compound & space group & theory & remark & magnitude of the band gap volume deformation potential (HSE06) [eV] \\
\hline
Ho$_3$ScO$_6$ & R$\bar{3}$, no. 148 & derived from HSE06 under pressure (with r2SCAN+rVV10's cells and pressures) & 4f levels left out & 5.64 \\
Rb$_3$DyO$_3$ & C2/m, no. 12 & derived from HSE06 under pressure (with r2SCAN+rVV10's cells and pressures) & 4f levels left out & 1.72 \\